DFT results

Formula	Symmetry	Case	Functional	Result
Li4NiRh3O8	R-3m	-	r2SCAN	density ρ 5.89 g/cm³; signed distance to the hull of all other phases (positive above) -1 meV/atom; cohesion energy 4.59 eV per atom; DOS(E<sub>F</sub>) 0.12 per eV per atom
KCuTe	P-6m2	-	r2SCAN	density ρ 4.42 g/cm³; signed distance to the hull of all other phases (positive above) 7 meV/atom; cohesion energy 3.04 eV per atom
monoclinic YB<sub>3</sub>O<sub>6</sub>	C2, #5	ISPIN = 1	r2SCAN	density ρ 3.05 g/cm³; cohesion energy 6.90 eV per atom
rhombohedral CaMgO<sub>2</sub>	R-3m, #166	-	r2SCAN	density ρ 3.48 g/cm³; signed distance to the hull of all other phases (positive above) 93 meV/atom; cohesion energy 5.37 eV per atom
LaMnNi4	P6/mmm	-	PBE	density ρ 7.94 g/cm³; signed distance to the hull of all other phases (positive above) 29 meV/atom; cohesion energy 4.76 eV per atom; DOS(E<sub>F</sub>) 0.80 per eV per atom
orthorhombic TcBr<sub>3</sub>	Pmmn, #59	-	r2SCAN+rVV10	density ρ 5.14 g/cm³; signed distance to the hull of all other phases (positive above) 31 meV/atom; cohesion energy 3.27 eV per atom
rhombohedral Bi<sub>2</sub>Ni<sub>3</sub>Mn<sub>2</sub>O<sub>12</sub>	R3, #146	-	r2SCAN	density ρ 7.39 g/cm³; cohesion energy 4.39 eV per atom
LuCo4B	Cmmm	no spin	r2SCAN	density ρ 10.15 g/cm³; cohesion energy 5.01 eV per atom; DOS(E<sub>F</sub>) 1.139 per eV per atom
hexagonal LaCo<sub>4</sub>B	P6/mmm, #191	-	r2SCAN	density ρ 8.26 g/cm³; cohesion energy 4.93 eV per atom
tetragonal Tb<sub>2</sub>Mg	I4/mmm, #139	-	PBE	density ρ 6.50 g/cm³; signed distance to the hull of all other phases (positive above) 11 meV/atom; DOS(E<sub>F</sub>) 1.44 per eV per atom
TlReCl6	P42/mmc	-	r2SCAN+rVV10	density ρ 4.52 g/cm³; cohesion energy 3.26 eV per atom; DOS(E<sub>F</sub>) 0.611 per eV per atom
Zr5Nb2O12	Imm2	-	r2SCAN	density ρ 5.53 g/cm³; signed distance to the hull of all other phases (positive above) 137 meV/atom; cohesion energy 7.25 eV per atom
Hg2AsCl2	C2/m	-	r2SCAN+rVV10	density ρ 7.16 g/cm³; signed distance to the hull of all other phases (positive above) -8 meV/atom; cohesion energy 2.03 eV per atom
rhombohedral Na<sub>3</sub>MoO<sub>3</sub>F<sub>3</sub>	R3, #146	-	r2SCAN	density ρ 3.42 g/cm³; signed distance to the hull of all other phases (positive above) -22 meV/atom; cohesion energy 4.64 eV per atom
NaInS2	R-3m	-	r2SCAN	density ρ 3.99 g/cm³
Na2FeInO4	P2/m	-	r2SCAN	density ρ 5.07 g/cm³; signed distance to the hull of all other phases (positive above) 57 meV/atom; cohesion energy 4.35 eV per atom